We ran DFT (r2SCAN) on In diffusion along the Σ5(210)[001] STGB in fcc Cu (remark: this method missed its lab check) and found that its energy of substitutional In relative to the lowest-energy In configuration there is 0.06 eV, its energy difference between the substitutional In–vacancy pair on Cu sites and the most stable state of In there is 0.00 eV and its energy of the In interstitial/interstitialcy relative to the lowest-energy In configuration there is 0.34 eV.